- polar orthorhombic HfO₂ with C substituting for 6.25% of the cations, stress-free, one quasi-random Hf30C2O64 cell, uniform polarization reversal with oxygen crossing the cation planes, through Pbcm: DFT-r2SCAN (remark: not checked against measurements) energy barrier to polarisation reversal, ΔEb 260.7 meV per formula unit, end-point energy difference of the switching path (final minus initial) at fixed dopant arrangement 0.0 meV per formula unit, spontaneous polarisation along c, taken as half the switched charge 72.7 μC cm⁻²
- ZrO₂:Sr (Pca2₁, 3.12% cation-site substitution, 1.56% of O sites vacant for charge balance), stress-free, one quasi-random Zr31SrO63 cell, uniform polarization reversal with oxygen crossing the cation planes, through Pbcm: DFT-r2SCAN (remark: not checked against measurements) energy barrier to polarisation reversal, ΔEb 139.6 meV per formula unit, end-point energy difference of the switching path (final minus initial) at fixed dopant arrangement -0.1 meV per formula unit, spontaneous polarisation along c, taken as half the switched charge 65.9 μC cm⁻²
- Pca21-phase HfO₂ with tin on 3.12% of its cation sites and charge-uncompensated vacancies on 1.56% of its O sites, stress-free, one quasi-random Hf31SnO63 cell, uniform polarization reversal through the tetragonal structure: HSE06 on r2SCAN+rVV10 geometries (remark: not checked against measurements) energy barrier to polarisation reversal, ΔEb 69.3 meV per formula unit
- ZrO₂:Al (Pca2₁, 6.25% cation-site substitution, 1.56% of O sites vacant for charge balance), (111) film at -1% biaxial strain, one quasi-random Zr30Al2O63 cell, lowest unconstrained path found for polarization reversal in 32 formula units: r2SCAN+rVV10 (remark: not checked against measurements; the polar phase is strongly distorted) energy barrier to polarisation reversal, ΔEb 16.8 meV per formula unit
- polar orthorhombic (Pca21) Hf0.5Zr0.5O2 with Sc on 6.25% of the cation sites and compensating vacancies on 1.56% of the O sites, (111) film at +2% biaxial strain, one quasi-random Hf15Zr15Sc2O63 cell, uniform polarization reversal through the tetragonal structure: HSE06 on r2SCAN+rVV10 geometries (remark: not checked against measurements) energy barrier to polarisation reversal, ΔEb 35.8 meV per formula unit
- HfO₂:Sc (Pca2₁, 6.25% cation-site substitution, 1.56% of O sites vacant for charge balance), (001) film at -3% biaxial strain, one quasi-random Hf30Sc2O63 cell, uniform polarization reversal with the polar and spacer layers swapping roles: DFT-PBEsol (remark: not checked against measurements) energy barrier to polarisation reversal, ΔEb 68.3 meV per formula unit, end-point energy difference of the switching path (final minus initial) at fixed dopant arrangement 19.9 meV per formula unit, spontaneous polarisation along c, taken as half the switched charge 58.7 μC cm⁻²
- wurtzite Ga₀.₇₅Sc₀.₂₅N containing 4.17 at.% indium relative to total cations, stress-free, one quasi-random Ga34Sc12In2N48 cell, lowest unconstrained path found for polarization reversal in 48 formula units: HSE06 on r2SCAN+rVV10 geometries (remark: not checked against measurements) energy barrier to polarisation reversal, ΔEb 84.4 meV per formula unit
- wurtzite AlN containing 8.33 at.% indium relative to total cations, (0001) film at +3% biaxial strain, one quasi-random Al44In4N48 cell, uniform polarization reversal through the layered hexagonal structure: DFT-PBEsol (remark: not checked against measurements) energy barrier to polarisation reversal, ΔEb 229.7 meV per formula unit, end-point energy difference of the switching path (final minus initial) at fixed dopant arrangement 0.0 meV per formula unit, spontaneous polarisation along c, taken as half the switched charge 117.5 μC cm⁻²
- polar orthorhombic (Pca21) Hf0.5Zr0.5O2 with Te on 12.5% of the cation sites, stress-free, one quasi-random Hf14Zr14Te4O64 cell, lowest unconstrained path found for polarization reversal in 32 formula units: HSE06 on r2SCAN+rVV10 geometries (remark: not checked against measurements) energy barrier to polarisation reversal, ΔEb 58.8 meV per formula unit
- Hf₀.₅Zr₀.₅O₂:Gd (Pca2₁, 6.25% cation-site substitution, 1.56% of O sites vacant for charge balance), (111) film at -2% biaxial strain, one quasi-random Hf15Zr15Gd2O63 cell, uniform polarization reversal through the tetragonal structure: DFT (LDA) (remark: not checked against measurements) energy barrier to polarisation reversal, ΔEb 41.3 meV per formula unit, end-point energy difference of the switching path (final minus initial) at fixed dopant arrangement 24.1 meV per formula unit, spontaneous polarisation along c, taken as half the switched charge 53.4 μC cm⁻²
- Pca2₁ ZrO₂ with Ge on 12.5% of the cation sites, clustered on neighbouring sites, stress-free, Zr28Ge4O64 cell, uniform polarization reversal with oxygen crossing the cation planes, through Pbcm: DFT (LDA) (remark: not checked against measurements) energy barrier to polarisation reversal, ΔEb 157.1 meV per formula unit, end-point energy difference of the switching path (final minus initial) at fixed dopant arrangement -0.1 meV per formula unit, spontaneous polarisation along c, taken as half the switched charge 82.5 μC cm⁻²
- ZrO₂:(Y,Ta) in the polar Pca2₁ phase, on 3.12% and 3.12% of cation sites respectively, stress-free, one quasi-random Zr30YTaO64 cell, uniform polarization reversal with oxygen crossing the cation planes, through Pbcm: DFT-r2SCAN (remark: not checked against measurements) energy barrier to polarisation reversal, ΔEb 143.0 meV per formula unit, end-point energy difference of the switching path (final minus initial) at fixed dopant arrangement 0.1 meV per formula unit, spontaneous polarisation along c, taken as half the switched charge 68.2 μC cm⁻²
- Pca2₁ HfO₂, (001) film at -1% biaxial strain, uniform polarization reversal with oxygen crossing the cation planes, through Pbcm: DFT-r2SCAN (remark: not checked against measurements) energy barrier to polarisation reversal, ΔEb 180.6 meV per formula unit, spontaneous polarisation along c, taken as half the switched charge 68.4 μC cm⁻²
- AlN (wurtzite, compensated vacancies, cation sites 4.17% vacant, N sites 4.17% vacant), stress-free, Al46N46 cell, uniform polarization reversal through the layered hexagonal structure: HSE06 on r2SCAN+rVV10 geometries (remark: not checked against measurements) energy barrier to polarisation reversal, ΔEb 142.3 meV per formula unit
- polar orthorhombic (Pca21) ZrO2 with Ca on 3.12% of the cation sites and compensating vacancies on 1.56% of the O sites, (001) film at +3% biaxial strain, one quasi-random Zr31CaO63 cell, uniform polarization reversal with the polar and spacer layers swapping roles: r2SCAN+rVV10 (remark: not checked against measurements; the path passes a structure below both polar states) energy barrier to polarisation reversal, ΔEb 7.8 meV per formula unit
- wurtzite GaN containing 16.7 at.% scandium relative to total cations, (0001) film at -2% biaxial strain, one quasi-random Ga40Sc8N48 cell, uniform polarization reversal through the layered hexagonal structure: DFT-PBEsol (remark: not checked against measurements) energy barrier to polarisation reversal, ΔEb 537.3 meV per formula unit, end-point energy difference of the switching path (final minus initial) at fixed dopant arrangement 0.5 meV per formula unit
- Hf₀.₅Zr₀.₅O₂:Mg (Pca2₁, 3.12% cation-site substitution, 1.56% of O sites vacant for charge balance), (001) film at +2% biaxial strain, one quasi-random Zr16Hf15MgO63 cell, uniform polarization reversal with the polar and spacer layers swapping roles: DFT (LDA) (remark: not checked against measurements) energy barrier to polarisation reversal, ΔEb 23.7 meV per formula unit, end-point energy difference of the switching path (final minus initial) at fixed dopant arrangement 13.4 meV per formula unit, spontaneous polarisation along c, taken as half the switched charge 47.0 μC cm⁻²
- polar orthorhombic HfO₂ with Ti substituting for 6.25% of the cations, (001) film at -3% biaxial strain, one quasi-random Hf30Ti2O64 cell, lowest unconstrained path found for polarization reversal in 32 formula units: r2SCAN+rVV10 (remark: not checked against measurements; the path passes a structure below both polar states) energy barrier to polarisation reversal, ΔEb 27.7 meV per formula unit
- polar orthorhombic ZrO₂ with Sn substituting for 18.8% of the cations, stress-free, one quasi-random Zr26Sn6O64 cell, uniform polarization reversal with the polar and spacer layers swapping roles: DFT-PBEsol (remark: not checked against measurements) energy barrier to polarisation reversal, ΔEb 40.0 meV per formula unit, end-point energy difference of the switching path (final minus initial) at fixed dopant arrangement -3.4 meV per formula unit, spontaneous polarisation along c, taken as half the switched charge 44.6 μC cm⁻²
- Hf₀.₅Zr₀.₅O₂:(Al,Ta) in the polar Pca2₁ phase, on 3.12% and 3.12% of cation sites respectively, stress-free, one quasi-random Hf15Zr15AlTaO64 cell, lowest unconstrained path found for polarization reversal in 32 formula units: DFT (LDA) (remark: not checked against measurements) energy barrier to polarisation reversal, ΔEb 35.7 meV per formula unit
- wurtzite Al0.75Sc0.25N with Y on 8.33% of the cation sites, (0001) film at +2% biaxial strain, one quasi-random Al32Sc12Y4N48 cell, lowest unconstrained path found for polarization reversal in 48 formula units: HSE06 on r2SCAN+rVV10 geometries (remark: not checked against measurements) energy barrier to polarisation reversal, ΔEb 50.6 meV per formula unit
- wurtzite Al₀.₇₅Sc₀.₂₅N containing 4.17 at.% lanthanum relative to total cations, stress-free, one quasi-random Al34Sc12La2N48 cell, lowest unconstrained path found for polarization reversal in 48 formula units: DFT-PBEsol (remark: not checked against measurements) energy barrier to polarisation reversal, ΔEb 68.2 meV per formula unit
- AlN (wurtzite), O content 6.25% of anion sites, compensating cation vacancies 2.08% of cation sites, stress-free, Al47N45O3 cell, lowest unconstrained path found for polarization reversal in 48 formula units: DFT (LDA) (remark: not checked against measurements) energy barrier to polarisation reversal, ΔEb 84.0 meV per formula unit
- polar orthorhombic (Pca21) Hf0.5Zr0.5O2 with Y on 6.25% of the cation sites and compensating vacancies on 1.56% of the O sites, (111) film at +2% biaxial strain, one quasi-random Hf15Zr15Y2O63 cell, uniform polarization reversal with oxygen crossing the cation planes, through Pbcm: DFT-PBEsol (remark: not checked against measurements) energy barrier to polarisation reversal, ΔEb 159.9 meV per formula unit, end-point energy difference of the switching path (final minus initial) at fixed dopant arrangement -3.1 meV per formula unit, spontaneous polarisation along c, taken as half the switched charge 69.7 μC cm⁻²
- wurtzite GaN containing 33.3 at.% ytterbium relative to total cations, stress-free, one quasi-random Ga32Yb16N48 cell, uniform polarization reversal through the layered hexagonal structure: DFT (LDA) (remark: not checked against measurements) energy barrier to polarisation reversal, ΔEb 223.4 meV per formula unit, end-point energy difference of the switching path (final minus initial) at fixed dopant arrangement 1.3 meV per formula unit, spontaneous polarisation along c, taken as half the switched charge 111.6 μC cm⁻²
- ZrO₂:(Lu,Nb) in the polar Pca2₁ phase, on 3.12% and 3.12% of cation sites respectively, stress-free, one quasi-random Zr30LuNbO64 cell, uniform polarization reversal with oxygen crossing the cation planes, through Pbcm: DFT-r2SCAN (remark: not checked against measurements) energy barrier to polarisation reversal, ΔEb 142.1 meV per formula unit, end-point energy difference of the switching path (final minus initial) at fixed dopant arrangement 0.2 meV per formula unit, spontaneous polarisation along c, taken as half the switched charge 68.0 μC cm⁻²
- polar orthorhombic (Pca21) Hf0.5Zr0.5O2, (111) film at -2% biaxial strain, one quasi-random Hf16Zr16O64 cell, uniform polarization reversal with the polar and spacer layers swapping roles: DFT (LDA) (remark: not checked against measurements) energy barrier to polarisation reversal, ΔEb 46.1 meV per formula unit, spontaneous polarisation along c, taken as half the switched charge 60.3 μC cm⁻²
- wurtzite Al₀.₆₇Sc₀.₃₃N containing 16.7 at.% gadolinium relative to total cations, stress-free, one quasi-random Al24Sc16Gd8N48 cell, uniform polarization reversal through the layered hexagonal structure: DFT-r2SCAN (remark: not checked against measurements) energy barrier to polarisation reversal, ΔEb 120.3 meV per formula unit, end-point energy difference of the switching path (final minus initial) at fixed dopant arrangement -0.8 meV per formula unit
- Hf₀.₅Zr₀.₅O₂:(Ca,W) in the polar Pca2₁ phase, on 6.25% and 6.25% of cation sites respectively, stress-free, one quasi-random Hf14Zr14Ca2W2O64 cell, lowest unconstrained path found for polarization reversal in 32 formula units: DFT (LDA) (remark: not checked against measurements) energy barrier to polarisation reversal, ΔEb 28.5 meV per formula unit
- polar orthorhombic (Pca21) Hf0.5Zr0.5O2 with Ti on 6.25% of the cation sites, (001) film at -2% biaxial strain, one quasi-random Hf15Zr15Ti2O64 cell, uniform polarization reversal with the polar and spacer layers swapping roles: DFT-r2SCAN (remark: not checked against measurements) energy barrier to polarisation reversal, ΔEb 66.9 meV per formula unit, end-point energy difference of the switching path (final minus initial) at fixed dopant arrangement 0.1 meV per formula unit, spontaneous polarisation along c, taken as half the switched charge 59.4 μC cm⁻²
- polar orthorhombic ZrO₂ with Ge substituting for 6.25% of the cations, stress-free, one quasi-random Zr30Ge2O64 cell, uniform polarization reversal with the polar and spacer layers swapping roles: HSE06 on r2SCAN+rVV10 geometries (remark: not checked against measurements) energy barrier to polarisation reversal, ΔEb 15.1 meV per formula unit
- wurtzite AlN co-doped with Mg (16.7% of cation sites) and Ta (8.33% of cation sites), (0001) film at -3% biaxial strain, one quasi-random Al36Mg8Ta4N48 cell, lowest unconstrained path found for polarization reversal in 48 formula units: HSE06 on r2SCAN+rVV10 geometries (remark: not checked against measurements) energy barrier to polarisation reversal, ΔEb 88.4 meV per formula unit